Simulation summary

Formula & Symmetry & Method & Result \\
\hline
LaCoSn$_{2}$ & Pnma & r²SCAN & atomic volume 24.4 A^3/atom \\
GdOs$_{2}$GeSi & I4mm & r²SCAN & Drude plasma energy ħΩ_p 4.53 eV; rms electron group velocity at E$_{F}$ 5.00 ×10⁵ m/s; product of electrical resistivity ρ and carrier mean free path λ 12.7 ×10⁻¹⁶ Ω m²; lowest free-carrier plasma energy 3.97 eV; maximum Drude plasma frequency 5.48 eV; electrical resistivity times electron mean free path (ρ·λ) for transport along the best axis 9.26 ×10⁻¹⁶ Ω m² \\
NbWMoMn & F-43m & r²SCAN & mean Bader charge on niobium atoms 0.87 e; mean Bader charge on tungsten atoms -0.22 e; mean Bader charge on molybdenum atoms -0.34 e; mean Bader charge on manganese atoms -0.31 e \\
C10H5Cl2NO2 & P-1 & r2SCAN+rVV10 & H–O nearest-neighbor distance 1.04 Å; C–H nearest-neighbor distance 1.08 Å; C–O nearest-neighbor distance 1.22 Å; C–N nearest-neighbor distance 1.32 Å; d$_{NN}$(C–C) 1.37 Å; C–Cl nearest-neighbor distance 1.72 Å \\
C$_{14}$H$_{15}$BrN$_{2}$O & P2$_{1}$ & r2SCAN + SOC & spin-splitting energy ΔE (VB) 1 meV; spin-splitting energy ΔE (CB) 0.00 meV \\
Rb3Sc3HfSe8 & R-3m & r2SCAN+rVV10 & energy spacing of the two uppermost valence bands 0.00 eV \\
Sc4Pd3In & R-3m & r²SCAN & rigidity modulus 36.9 GPa; Young's modulus (Y) 99.4 GPa; negative ratio of transverse to axial strain 0.35; crystal density 6.72 g/cm³; K 107 GPa; universal elastic anisotropy (A$_{U}$) 0.10 \\
NaRaSc(BO$_{3}$)$_{2}$ & R$\bar{3}$ & r²SCAN & heat of formation -2.98 eV/atom \\
orthorhombic Rh₅ZnB₂ & Immm & r²SCAN & Drude plasma energy ħΩ_p 5.01 eV; rms electron group velocity at E$_{F}$ 4.17 ×10⁵ m/s; product of electrical resistivity ρ and carrier mean free path λ 8.69 ×10⁻¹⁶ Ω m²; lowest free-carrier plasma energy 3.78 eV; maximum Drude plasma frequency 6.18 eV; electrical resistivity times electron mean free path (ρ·λ) for transport along the best axis 5.68 ×10⁻¹⁶ Ω m² \\
Sc$_{4}$MgAgIn$_{2}$ & R$\bar{3}$m & r²SCAN & real part of the dielectric constant at a wavelength of 633 nm -1.7; imaginary permittivity ε″ at 633 nm 18 \\
Ba$_{2}$CrZrO$_{6}$ & I4/mmm & r2SCAN+U & electric field gradient V$_{zz}$ at Ba 3.23 ×10²¹ V/m²; asymmetry parameter of the electric field gradient at Ba 0.00; magnitude of the Ba quadrupole coupling constant 18.5 MHz; highest Ba NQR frequency 9.23 MHz; electric field gradient V$_{zz}$ at Cr -8.02 ×10²¹ V/m²; asymmetry parameter of the electric field gradient at Cr 0.00 \\
LiGaUBr6 & P-31c & r2SCAN+U & net magnetic moment μ 0.22 μB per atom \\
Mn$_{3}$Zn & P4/mmm & r²SCAN & imaginary part of the interband dielectric function at 0.5 eV 50; imaginary part of the interband dielectric function at 0.75 eV 40; imaginary part of the interband dielectric function at 1 eV 25; imaginary part of the interband dielectric function at 1.25 eV 17; imaginary part of the interband dielectric function at 1.5 eV 15; imaginary part of the interband dielectric function at 2 eV 12 \\
SrCr2P2 & I4/mmm & r²SCAN & avg. Bader vol. (Sr) 18.7 Å^3; avg. Bader vol. (Cr) 12.3 Å^3; avg. Bader vol. (P) 25.5 Å^3 \\
RbU$_{2}$O$_{6}$ & Imma & HSE & magnitude of the largest U magnetic moment within atomic spheres 0.88 μB \\
Ni$_{7}$AlAs$_{2}$Te$_{2}$ & I4/mmm & r²SCAN & density of states at the Fermi energy 0.32 per eV per atom \\
Sc$_{4}$Pd$_{5}$Pt$_{4}$ & I4/m & r²SCAN & atomic volume 16.3 A^3/atom \\
FeRuP$_{4}$ & P2/m & r²SCAN & energy above the hull (EAH) 22 meV/atom; cohesive energy 4.62 eV/atom; crystal density 5.70 g/cm³ \\
Dy$_{2}$ZrS$_{5}$ & Pnma & r²SCAN & conduction-band density-of-states effective mass 0.86 mₑ; 300 K effective density of conduction-band states N$_{C}$ 2e+19 cm^-3; energy of the next conduction band above the lowest one 0.30 eV; effective mass of holes 0.70 mₑ; valence-band density-of-states effective mass 0.67 mₑ; effective DOS N$_{v}$ (T = 300 K) 1.4e+19 cm^-3 \\
La$_{2}$Rh$_{2}$Au$_{3}$ & C2/m & r²SCAN & real part of the dielectric constant at a wavelength of 633 nm 5.2; imaginary permittivity ε″ at 633 nm 19 \\
CsBaNpO$_{4}$ & I4mm & r2SCAN+U & magnitude of the Ba quadrupole coupling constant 14.7 MHz; highest Ba NQR frequency 7.35 MHz \\
Ba$_{2}$Zn$_{2}$In & Immm & r²SCAN & Zn–In nearest-neighbor distance 2.75 Å; Ba–Zn nearest-neighbor distance 3.51 Å \\
C$_{13}$H$_{11}$BrN$_{2}$O & P$\bar{1}$ & r2SCAN+rVV10 & mean Bader charge on carbon atoms 0.20 e; mean Bader charge on hydrogen atoms 0.12 e; mean Bader charge on oxygen atoms -1.22 e; mean Bader charge on nitrogen atoms -1.29 e; mean Bader charge on bromine atoms -0.08 e \\
Ra$_{2}$GaGeN & P2$_{1}$/m & r2SCAN+rVV10 & heat of formation -0.64 eV/atom \\